At the r2SCAN level, monoclinic Ca2LuRuO6 (space group C2/m) shows a total magnetic moment per atom of 0.30 μB/atom. According to HSE06, tetragonal CoPt5Zn4 (space group P4/mmm) (under biaxial strain of +0.5% in the (001) plane) has a total magnetic moment per atom of 0.28 μB/atom. At the PBEsol+SOC level, tetragonal CoNi2Li (space group P4/mmm) shows a total magnetic moment per atom of 0.63 μB/atom. According to LDA, trigonal Co7Au2 (space group P-31m) (constrained to the Pd7Au2 lattice) has a total magnetic moment per atom of 1.39 μB/atom. According to r2SCAN, tetragonal CrMn2Al5 (space group I4/mmm) has a total magnetic moment per atom of 1.10 μB/atom. According to LDA, tetragonal FeCo2PtN (space group P4/mmm) has a total magnetic moment per atom of 1.11 μB/atom. At the HSE06 level, CoCr2Se4 (space group C2/m) (+3% biaxial strain in the (001) plane, other dimensions held) shows a total magnetic moment per atom of 1.00 μB/atom. At the WC level, tetragonal K2MnCl4Br2 (space group I4/mmm) (uniaxial strain ε = -1.2% along [001]) shows a total magnetic moment per atom of 0.33 μB/atom.